Computed values

BaRhSn₄ (Cmcm) by r²SCAN => shear modulus of elasticity 26 GPa, modulus of elasticity 69 GPa
Li₃Sb(1 1 1) surface (Fm3̄m) by r2SCAN+rVV10 => VBM depth below vacuum 3.11 eV [observed: Li3Sb (α, Na3As type, P63/mmc): ionisation energy 3.9 eV (photoemissive threshold)]
SrAl₃ (P6₃/mmc) by r²SCAN => formation energy -0.23 eV/atom
Zr₃Cu₄Si₄(0 1 5) surface (Immm) by r²SCAN => electron work function 4.20 eV